Computed values

We ran rev-vdW-DF2 on NaHTe (P4/nmm, tetragonal) and found that its extinction coefficient κ (λ = 193 nm) is 1.788. We ran rev-vdW-DF2 on CsAs4N3O6 (P6/mmm, hexagonal) and found that its extinction coefficient κ (λ = 193 nm) is 1.472. We ran DFT-HSE06 on cubic KNbO3 (-1% [001] uniaxial strain) (remark: doubtful: two programs disagree under PBEsol) and found that its extinction coefficient κ (λ = 193 nm) is 1.226. When PoBiBr (P3m1, trigonal) is calculated with rev-vdW-DF2, the extinction coefficient κ (λ = 193 nm) is 0.887. We ran DFT-HSE06 on CsIF6 (R-3) (remark: doubtful: two programs disagree under PBEsol) and found that its extinction coefficient κ (λ = 193 nm) is 0.229. We ran DFT (LDA) on HI3 (P21/m) and found that its extinction coefficient κ (λ = 193 nm) is 1.079. When CsTaAs2O8 (C2/m, monoclinic) is calculated with DFT-r2SCAN (remark: doubtful: two programs disagree under PBEsol), the extinction coefficient κ (λ = 193 nm) is 0.796. We ran DFT-PBEsol on LiBSe2 (I-42d, tetragonal) and found that its extinction coefficient κ (λ = 193 nm) is 2.303.